Calculated properties

| compound | space group | case | theory | remark | result |
|---|---|---|---|---|---|
| ordered Zr0.5Ti0.5IrCoZn | P-4m2, #115 | neutral Ti-on-Ir antisite, 32-atom supercell | r2SCAN meta-GGA | doubtful: the result may have an error that comes from the set-up or the analysis | average nearest-neighbor outward relaxation at the defect site 0.008 Å |
| RbMg4Bi3 | P4/mmm, #123 | neutral Rb vacancy defect, 32-atom supercell | r2SCAN meta-GGA | - | average nearest-neighbor outward relaxation at the defect site -0.006 Å; greatest distance moved by any host atom 0.079 Å |
| ordered In0.5Ga0.5P0.875As0.125 | P1, #1 | neutral P vacancy defect (site 3 of 7), 32-atom supercell | DFT (PBEsol) | - | average nearest-neighbor outward relaxation at the defect site -0.260 Å; greatest distance moved by any host atom 0.632 Å |
| Mg3Y3Ag2Zn | P31m, #157 | neutral Mg-on-Ag antisite, 27-atom supercell | r2SCAN meta-GGA | - | average nearest-neighbor outward relaxation at the defect site 0.070 Å; greatest distance moved by any host atom 0.102 Å |